- orthorhombic BiZr2Sc (Cmcm, #63), (110) surface, 8.3 Å thick film: SG4 (remark: doubtful: it includes the strain energy of another functional's geometry) specific surface energy 1.73 J/m²
- orthorhombic BiRhCa (Pnma, #62), (010) surface, 7.0 Å thick film: GGA-PBEsol specific surface energy 1.00 J/m²